First-principles data

CsInCuSe$_{2}$ (space group Cmme, orthorhombic)
functional: GAM
electronic DOS in a window of about ±0.2 eV centered on the Fermi energy: 0.640 states/eV per atom

Cr3Mg4Al4 (space group Cm), on the lattice of Cr3Al4In4
functional: DFT (r2SCAN)
net magnetization: 1.00 μ_B/atom

CsAs4N3O6 (space group P6/mmm)
functional: GAM
harmonic mean of the directional hole effective masses: 2.885 mₑ

Ca$_{5}$MgTe$_{5}$S (space group Cm, monoclinic)
functional: DFT (PBEsol)
volume per atom: 28.9 Å3/atom